Compound; Space group; System; Method; Remark; Result
H_i near the o-HfO2(100)/a-SiO2 interface; -; distance to interface 1 = 0.9 Å, in a-SiO2, CN(O) = 1 at q = +1, CN(Si) = 1 at q = -1; TASK; "one site in one model; the same calculation in HSE06 missed its lab check"; Et − EV (+1/-1, o-HfO2) 3.34 eV
clean W(110) surface; -; "Cl atom (bonded to Si, and to W of the surface; one of 4 alike) of intact adsorbed Si2Cl6, adsorbed at a surface density of 0.88 × 10¹⁴ per cm²"; r2SCAN on r2SCAN+rVV10 geometries; at best metastable, as a reacted form is lower; "Bader atomic charge q(Cl) in the electronic ground state -0.76 e; Bader charge of Cl with the core hole (hole charge included) -0.18 e; increase in the adsorbate's Bader electron population with the core hole (an overestimate of the charge transfer) 0.68; highest minus lowest initial-state Cl 2p3/2 core-level shift (CLS) among like atoms 0.07 eV"
gas-phase dissociative electron attachment e⁻ + MnCp(CO)2(CNMe) → MnCp(CO)2 + CNMe⁻ (as loosely held pieces); -; CNMe: methyl isocyanide; r2SCAN-D4//ωB97X-D3(BJ); "not checked against measurements; the double hybrid and the other functionals disagree; a ground state's spin is unsure"; thermodynamic threshold energy at 0 K 2.44 eV
Si(100)-(2×1), with one F on each dimer atom; -; "N atom (in C6H18N3Sn; bonded to 2 C and Sn; one of 3 alike) of reacted Sn(NMe2)4 (split into C6H18FN3Sn (with F from the slab, with no bond to the surface) and C2H6N (on Si)), coverage 0.85 per nm²"; r2SCAN ΔSCF on r2SCAN+rVV10 geometries; "not checked against measurements; other products may be lower"; "N 1s core-level shift relative to N bonded to 2 C and Sn in gas-phase Sn(NMe2)4 0.65 eV; N 1s BE shift (initial-state only, vs. N bound to 2 C and Sn in TDMASn gas) 1.75 eV; screening contribution to the N 1s binding-energy shift relative to N bonded to 2 C and Sn in tetrakis(dimethylamido)tin vapour -1.10 eV"
low-cristobalite SiO2(101) (single-silanol coverage: 4.9 nm⁻²); -; band of the umbrella of CH3 bonded to C (one mode per cell) at the reacting site after the step O-MoCl4* + AlEt3 → O-MoEtCl3* + AlEt2Cl (earlier: MoCl5 binds at O-H and loses Cl as HCl), 1.6 nm² surface cell; r2SCAN+rVV10; "not checked against measurements; the product may have lower forms"; per-cell infrared absorption intensity for light polarized normal to the surface 4.5 km/mol
a-InGaZnO4 (6.9 OH/nm²); -; "reaction O-H* + O-TiCl3* → (O)2TiCl2* + HCl (later ligand exchange; following O-H* + TiCl4 → O-TiCl3* + HCl; the grafted Ti is bonded to one O and one OH of the surface), cell area 1.16 nm²"; r2SCAN+rVV10; one patch of a glass that a learned potential made; "vacuum-referenced highest occupied level of the reacted slab once any volatile product has desorbed -6.51 eV; E_LUMO of the reacted slab vs. vacuum (any gas-phase product removed) -4.68 eV; net change over the step in the simulation cell's out-of-plane dipole (positive outwards, initial surface to final surface, any gas-phase product removed) 0.04 e Å"
single Au atom adsorbed on Cu(110) at a biaxial strain of −1.5%; -; -; transition-state theory on r2SCAN+rVV10; "not checked against measurements; the prefactor is assumed, and may be tenfold off"; "site-exchange rate per path with a top-layer atom, 25 °C 9.2e+06 s⁻¹; site-exchange rate per path with a top-layer atom, 100 °C 1e+08 s⁻¹; site-exchange rate per path with a top-layer atom, 250 °C 1.6e+09 s⁻¹; site-exchange rate per path with a top-layer atom, 400 °C 7.5e+09 s⁻¹"
baddeleyite (zirconium oxide); -; Au at the Zr position (Au_Zr), spin-polarized, total moment 1 μB at charge state 0 and 0 μB at charge state -1; HISS; one charge is never the lowest (negative U); "mass-weighted displacement ΔQ between charge states 0 and -1 2.83 amu^½ Å; maximum atomic displacement between charge states 0 and -1 0.18 angstrom"
SiCl4 adsorbed on Rh(100); -; -; detailed balance with unit sticking on optB88-vdW//rev-vdW-DF2; the same calculation in rev-vdW-DF2 missed its lab check on binding energies; "log10 of the thermal desorption rate constant k_des in s⁻¹ at 200 °C 8.7; log10 of the thermal desorption rate constant k_des in s⁻¹ at 300 °C 9.8; log10 of the thermal desorption rate constant k_des in s⁻¹ at 400 °C 10.6"
m-hafnium dioxide; -; Cu in an interstitial position paired with S at the O position (Cu_i–S_O), charge +2, spin 1/2, on the O site with 3 Hf at a mean 2.08 Å, about C1 symmetry, nucleus: O with 1 Cu at 1.93 Å and 3 Hf at 2.12 to 2.26 Å, 1.93 Å from the atom with the most spin; r2SCAN on HSE06 geometries; -; "CQ(¹⁷O) -3.76 MHz; Voronoi spin population of the atom 0.089 electrons"
CaF2; Fm-3m; O on F's site, net spin 0 μB at charge +1 and 1 μB at charge 0; HSE06 hybrid DFT; "a lower electronic state was found; such values missed their lab check"; "Franck–Condon energy EFC in final charge state +1, from the ground-state geometry of initial charge state 0 3.32 eV; Franck–Condon energy EFC in final charge state 0, from the ground-state geometry of initial charge state +1 5.66 eV"
4H-SiC; P63mc; Re on Si's site, 4H polytype, hexagonal (h) Si site, charge +1, 2 unpaired electrons; r2SCAN meta-GGA; -; Re displacement from the ideal lattice site 0.00 angstrom
restructured surface of fluorine-containing amorphous Al2O3 following exchange of 5.4 oxygen atoms per nm² for 2 F apiece; -; 1.11 nm² supercell; HSE06//r2SCAN+rVV10; "a rebuilt layer, which a real surface needn't reach; one patch of a glass that a learned potential made"; vacuum potential energy step change from the unmodified surface, relative to the deep-slab potential -0.60 eV
clean Ir(111) surface; -; band of the Ir-O stretch of O bonded to Ir and Mo (2 modes per cell) at the reacting site before the step MoO2Cl* → MoO2* + Cl* (earlier: MoO2Cl2 dissociates at its bond to Cl), 1.0 nm² surface cell; DFT (PBEsol); not checked against measurements; per-cell infrared absorption intensity for light polarized normal to the surface 0.1 km/mol
rutile (titania); -; Cr at the Ti position (Cr_Ti), charge +1, spin 1/2, about C1 symmetry, nucleus: O with 1 Cr at 1.84 Å and 2 Ti at 2.01 to 2.06 Å, 1.84 Å from the atom with the most spin; HSE06 hybrid DFT; -; "smallest-magnitude principal value of the ¹⁷O hyperfine tensor 7.71 MHz; principal component of A(¹⁷O) with the second-largest magnitude -13.8 MHz; oxygen-17 hyperfine interaction tensor eigenvalue farthest from zero 19.4 MHz; core-polarisation term of the isotropic ¹⁷O HFCC -2.08 MHz"
gas-phase reaction AlH(CH3)2 + CH3SH → AlH(CH3S)(CH3) + CH4; -; -; ωB97M-V//ωB97X-D3(BJ); this method missed its lab check on activation energies; 298 K activation enthalpy for the singlet channel measured from the separated-reactant asymptote 17.4 kJ mol⁻¹
otherwise Cl-covered Ge(001)-2×1; -; reaction Br* + H* → HBr(g) (recombinative desorption) at the two atoms of one dimer (Ge-Br and Sn-H), 2.56 nm² cell; rev-vdW-DF2//r2SCAN+rVV10; r2SCAN+rVV10 missed its lab check on barriers; "activation energy barrier (Ea) 1.02 eV; reverse reaction barrier relative to the adsorbed product state 0.29 eV; overall energy barrier including desorption (largest rise from any state to a later one) 1.26 eV"
Al(CH3)3 coadsorbed with acac on Mo(110) (acac preadsorbed at 2.3 nm⁻²); -; 1.75 nm² cell, acac: acetylacetonate; optB88-vdW//rev-vdW-DF2; "the same calculation in rev-vdW-DF2 missed its lab check on clean surfaces; the layer has a lower arrangement that the search missed"; adsorbate binding energy (negative = attractive) -0.93 eV
SiH4* ⟶ SiH3* + H* on a 2.7 nm⁻² Cp-precovered, Si-terminated CoSi2(111) surface; -; supercell area of 1.49 nm²; optB88-vdW//rev-vdW-DF2; "not checked against measurements; the search may have missed a lower arrangement of the layer"; reaction energy relative to isolated adsorbed species, without coadsorbate interactions -0.71 eV
a-InGaZnO (In:Ga:Zn = 1:2:1); -; "O atom (bonded to 2 In and 1 Zn; 3.58 Å from the defect) at an O vacancy (charge +2; the missing O was bonded to 1 In, 1 Ga and 1 Zn; nearest metals Ga at 1.9 Å, Zn at 2.1 Å, In at 3.0 Å, In at 3.1 Å and In at 3.4 Å)"; r2SCAN meta-GGA; "such values missed their lab check; a learned potential made the glass; the structure isn't a minimum in HSE06; includes a lasting rearrangement of the glass"; "¹⁷O QCC (C_Q) 5.73 MHz; electric field gradient asymmetry parameter 0.30"
(0001) surface of GaN with an Cl : top-Ga ratio of 3 : 4; -; etch step *GaCl + *N + HF(g) + H2O(g) → *GaCl-F + *N-H + H2O(g), where F is shared with Ga and Ga (HF splitting its H-F bond over GaCl and N, with H2O as the proton's relay), site with one N atom initially bonded to four Ga atoms (1.93, 1.94, 1.95, 1.98 Å), 1.05 nm² surface cell; rev-vdW-DF2//r2SCAN+rVV10; "not checked against measurements; other bonds change too; the polar slab has an unscreened field; the product isn't quite the equation's"; "net reaction energy including product desorption, relative to the separated reactants 0.66 eV; ΔE from separated reactants to adsorbed products, prior to desorption 0.04 eV; E_des(product) 0.61 eV"
reaction Mo((CH3)3CN)2* → Mo((CH3)3CN)* + (CH3)3CN* on Mo/Si-terminated tetragonal MoSi2(110); -; -; r2SCAN+rVV10//rev-vdW-DF2; this method puts whole depositions too far uphill; reaction energy relative to isolated adsorbed species, without coadsorbate interactions 0.37 eV
hexacoordinate site on the (100) face of ScF3; -; reaction Sc* + F* + Ga(NMe2)3(g) → Sc(NMe2)* + GaF(NMe2)2(g) at a top Sc atom (originally bonded to 6 F), 1.62 nm² supercell; HSE06-D3(BJ)//r2SCAN+rVV10; not checked against measurements; reaction energy ΔE for taking up the ligand 0.47 eV
ZrO2:(Ca,Nb) in the polar Pca2₁ phase, on 6.25% and 12.5% of cation sites respectively; -; cell and ions relaxed to zero stress, single Zr26Nb4Ca2O64 SQS cell, single-domain state, 1 along the long axis, 3 along P measured from the fluorite phase; r2SCAN+rVV10; not checked against measurements; "e33 piezoelectric coefficient -1.46 C m⁻²; e31 piezoelectric coefficient -1.88 C m⁻²; e32 piezoelectric coefficient -1.94 C m⁻²; e15 piezoelectric coefficient -0.17 C m⁻²; e24 piezoelectric coefficient 1.08 C m⁻²"